| Formula | Symmetry | Method | Result |
|---|---|---|---|
| Co2GeF8 | No. 2 | r2SCAN+U shifted to the HSE06 gap | refractive index at 589 nm (at 48° from b) 1.52; refractive index at 589 nm (at 23° from a) 1.53; refractive index at 589 nm (at 38° from c) 1.54 |
| Cs2PbHg2Te4 | No. 12 | r2SCAN shifted to the HSE06 gap+SOC | refractive index at 589 nm (at 5° from c) 3.26; refractive index at 589 nm (nearly perpendicular to the bc plane) 3.72; refractive index at 589 nm (along b) 3.87 |
| Pb2SnSe3 | No. 71 | r2SCAN shifted to the HSE06 gap+SOC | refractive index at 589 nm (along a) 5.29; refractive index at 589 nm (along b) 4.69; refractive index at 589 nm (along c) 5.30 |
| NaOsH2Br8 | C2/m | r2SCAN+rVV10 shifted to the HSE06 gap | refractive index at 589 nm (perpendicular to the bc plane) 2.52; refractive index at 589 nm (along b) 2.62; refractive index at 589 nm (along c) 2.63 |
| Fe2V3Sb(PO4)6 | P1 | r2SCAN+U shifted to the HSE06 gap | refractive index at 589 nm (at 70° from c) 1.72; refractive index at 589 nm (at 18° from b) 1.74; refractive index at 589 nm (at 20° from a) 1.78 |
| CsNa2GaF6 | R3 | r2SCAN shifted to the HSE06 gap | refractive index at 589 nm (across c) 1.43; refractive index at 589 nm (along c) 1.42 |
| FrAtCl2 | No. 166 | r2SCAN+rVV10 shifted to the HSE06 gap | refractive index at 589 nm (across c) 1.79; refractive index at 589 nm (along c) 2.40 |
| Rb5AuH4 | No. 12 | r2SCAN+rVV10 shifted to the HSE06 gap | refractive index at 589 nm (at 10° from c) 1.87; refractive index at 589 nm (nearly perpendicular to the bc plane) 1.87; refractive index at 589 nm (along b) 1.90 |
| Cd3ZnO4 | Pmn21 | r2SCAN shifted to the HSE06 gap | refractive index at 589 nm (along a) 2.15; refractive index at 589 nm (along b) 2.16; refractive index at 589 nm (along c) 2.25 |
| ordered Cd0.5Zn0.5O | No. 156 | r2SCAN shifted to the HSE06 gap | refractive index at 589 nm (across c) 2.18; refractive index at 589 nm (along c) 2.40 |
| NaMn(AsO4)(CO3) | No. 4 | r2SCAN+U shifted to the HSE06 gap | refractive index at 589 nm (at 13° from a) 1.80; refractive index at 589 nm (along b) 1.81; refractive index at 589 nm (at 14° from c) 2.05 |
| Cs3AcNb2O8 | No. 164 | r2SCAN shifted to the HSE06 gap | refractive index at 589 nm (across c) 1.80; refractive index at 589 nm (along c) 1.84 |